DFT results

AgInO (#123) by DFT (LDA) → volume 16.3 Å³/atom